DFT results

Q: What does r2SCAN give for TiFe3Co4 [Im-3m]?
A: The density is 7.92 g/cm³, the energy above competing phases is 28 meV/atom, the cohesive energy is 4.94 eV/atom and the states at Fermi level is 0.39 per eV per atom.

Q: What does r²SCAN+rVV10 give for the Ba-Ag-Bi compound BaAgBi [#194]?
A: The density is 7.68 g/cm³, the energy above competing phases is -52 meV/atom, the cohesive energy is 3.42 eV/atom and the states at Fermi level is 0.00 per eV per atom.